Computed values

Formula, Space group, System, Functional, Remark, Result
CaMg5Cu2, Immm, "(010) surface plane, 4.1 Å film", HSE06, doubtful, DOS near E_F (about ±0.2 eV) 0.672 states/eV per atom
TiSi2-type titanium digermanide, -, -, r2SCAN, -, DOS near E_F (about ±0.2 eV) 0.334 states/eV per atom
CaRuO3 (calcium ruthenium trioxide), R-3c, "(11-20) surface plane, 8.2 Å film", PBEsol, -, DOS near E_F (about ±0.2 eV) 0.617 states/eV per atom; DOS spin polarization near E_F -7.29 %; maximum local spin moment 0.749 Bohr magnetons
orthorhombic neptunium, -, "(001) surface plane, 8.3 Å film", LDA+SOC, -, DOS near E_F (about ±0.2 eV) 3.201 states/eV per atom
Ta5Nb6Pd, Immm, "(001) surface plane, 20.6 Å film", r2SCAN, -, DOS near E_F (about ±0.2 eV) 1.007 states/eV per atom
Y2TeS, R3m, -, BLYP, -, DOS near E_F (about ±0.2 eV) 0.198 states/eV per atom; average Fermi velocity 3.025 10⁵ m/s
PtPd6Au2, C2/m, "(001) surface plane, 15.8 Å film", HSE06, -, DOS near E_F (about ±0.2 eV) 0.978 states/eV per atom
Pd5Au, C2/m, "(100) surface plane, 4.5 Å film", PBEsol, -, DOS near E_F (about ±0.2 eV) 2.071 states/eV per atom
V2CAs2, R-3m, "ultrathin sheet, 2 layers", vdW-DF-cx, -, DOS near E_F (about ±0.2 eV) 0.697 states/eV per atom
PtAg3Zn4, P4/mmm, "(110) surface, 8.2 Å film", PBEsol, doubtful, DOS near E_F (about ±0.2 eV) 0.345 states/eV per atom
tetragonal Ba2CaReO6, -, "(100) surface plane, 11.8 Å film", r2SCAN, -, DOS near E_F (about ±0.2 eV) 0.550 states/eV per atom
Rh5Zn4Si, P4/mmm, -, rev-vdW-DF2, -, DOS near E_F (about ±0.2 eV) 0.423 states/eV per atom
PoSe3, Im-3m, -, HSE12s, -, DOS near E_F (about ±0.2 eV) 0.513 states/eV per atom; average Fermi velocity 14.32 10⁵ m/s
Y4InSe3, I4/mmm, "(100) surface plane, 14.5 Å film", HSE06, -, DOS near E_F (about ±0.2 eV) 0.252 states/eV per atom
Ta2VC2, R-3m, "(11-20) surface plane, 7.7 Å film", r2SCAN, -, DOS near E_F (about ±0.2 eV) 0.649 states/eV per atom
RhNi3, P63/mmc, "(0001) surface plane, 8.2 Å film", PBEsol, -, DOS near E_F (about ±0.2 eV) 1.573 states/eV per atom; DOS spin polarization near E_F -60.83 %; maximum local spin moment 0.903 Bohr magnetons
Ba3Sr2Pd, Immm, "(010) surface plane, 9.3 Å film", r2SCAN, -, DOS near E_F (about ±0.2 eV) 1.077 states/eV per atom
Ca3Mg2Zn2, -, "thin (100)-oriented layer, about 11 Å thick (on the ordered crystal's own axes), with Al for the outermost Mg", HISS, -, DOS near E_F (about ±0.2 eV) 0.575 states/eV per atom
SrMg2Ag, Cmcm, "(001) surface plane, 8.4 Å film", r2SCAN, -, DOS near E_F (about ±0.2 eV) 0.524 states/eV per atom
CoPt2, I41/amd, "(001) surface, 17.2 Å film", r2SCAN, -, DOS near E_F (about ±0.2 eV) 0.862 states/eV per atom; maximum local spin moment 2.318 Bohr magnetons
NbCo4Al5, P4/mmm, -, HSE06, -, DOS near E_F (about ±0.2 eV) 0.282 states/eV per atom
TiCoAl, Cmcm, -, HSE12s, -, DOS near E_F (about ±0.2 eV) 0.318 states/eV per atom
CrRh5, Cmmm, "(010) surface, 16.8 Å film", r2SCAN+rVV10, -, DOS near E_F (about ±0.2 eV) 1.099 states/eV per atom; DOS spin polarization near E_F 24.55 %; maximum local spin moment 2.682 Bohr magnetons
IrSnSe4, C2/m, "ultrathin sheet, 4 layers", v2-sregTM, -, DOS near E_F (about ±0.2 eV) 0.599 states/eV per atom
TiNbSe, P4/nmm, "ultrathin sheet, 1 layer", HSE12+SOC, -, DOS near E_F (about ±0.2 eV) 0.397 states/eV per atom
Mg4PdAu2, -, "thin (0001)-oriented layer, about 15 Å thick (on the ordered crystal's own axes)", PBEsol, -, DOS near E_F (about ±0.2 eV) 0.370 states/eV per atom
YScAuAg, -, "thin (110)-oriented layer, about 10 Å thick, with Mg for the outermost Ag", r2SCAN, -, DOS near E_F (about ±0.2 eV) 0.852 states/eV per atom
ThCd2, P6/mmm, "(11-20) surface plane, 12.5 Å film", r2SCAN, doubtful, DOS near E_F (about ±0.2 eV) 0.855 states/eV per atom
SrRuGa, P4/nmm, "(101) surface plane, 15.1 Å film", MS1, -, DOS near E_F (about ±0.2 eV) 0.505 states/eV per atom
TiAl5, C2/m, -, rev-vdW-DF2, -, DOS near E_F (about ±0.2 eV) 0.695 states/eV per atom
Pd2Al, Pnma, "(100) surface plane, 8.1 Å film", HISS+SOC, -, DOS near E_F (about ±0.2 eV) 0.300 states/eV per atom
CaPdAgZn, R3m, -, r2SCAN, -, DOS near E_F (about ±0.2 eV) 0.357 states/eV per atom; average Fermi velocity 8.787 10⁵ m/s